Crystal & System & Functional & Remark & Sliding barrier (out of AcBbA CbBaC stacking) [meV per unit cell] & Sliding barrier per area (out of AcBbA CbBaC stacking) [meV/Å²] & Sliding barrier (out of AcBbA BaAcB stacking) [meV per unit cell] \\
\hline
a bilayer of α-In2Se3-type Ga2Se3 (fourfold side down) on α-In2Se3-type Ga2Se3 (fourfold side up) sliding from AcBbA BaAcB to AcBbA CbBaC stacking & sites lettered from the bottom, anions in capitals & r2SCAN+rVV10 & not checked against measurements; rough, as the fitted sliding curve is poor; a change to the β form may be easier than sliding & 15.57 & 1.260 & 14.64 \\